Calculated properties

TiNi7 (space group P-6m2, No. 187) by AM05 (remark: doubtful: it includes the strain energy of another functional's geometry) -> ΔH_f -0.21 eV atom⁻¹
PdGaSn (space group R3m, No. 160) by DFT (r2SCAN) -> ΔH_f -0.17 eV atom⁻¹